Crystal, Space group, Theory, Result
AgCu2GeF8, P-1, r²SCAN+U, states at the Fermi level per eV per atom of its element (Ag 4d) 0.086; states at the Fermi level per eV per atom of its element (Cu 3d) 2.09; states at the Fermi level per eV per atom of its element (Ge 4s) 0.016; states at the Fermi level per eV per atom of its element (Ge 4p) 0.011; states at the Fermi level per eV per atom of its element (F 2p) 0.088
Au2 Ni1 Zn2, C2/m, DFT-r2SCAN, states at the Fermi level per eV per atom of its element (Ni 3d) 0.70; states at the Fermi level per eV per atom of its element (Au 5d) 0.073; states at the Fermi level per eV per atom of its element (Zn 3d) 0.008
Al1 Sc1, Pbam, DFT-r2SCAN, states at the Fermi level per eV per atom of its element (Sc 3d) 0.79; states at the Fermi level per eV per atom of its element (Al 3p) 0.15
Co7 Cu2 Zr3, R-3m, DFT-r2SCAN, states at the Fermi level per eV per atom of its element (Zr 4d) 0.62; states at the Fermi level per eV per atom of its element (Co 3d) 0.55; states at the Fermi level per eV per atom of its element (Cu 3d) 0.082